Simulation summary

| Compound | Symmetry | Functional | Remark | Highest optical phonon frequency at Γ [cm^-1] |
|---|---|---|---|---|
| TaCoRuAl5 | Pmm2 | DFT (PBEsol) | without LO-TO splitting | 472 |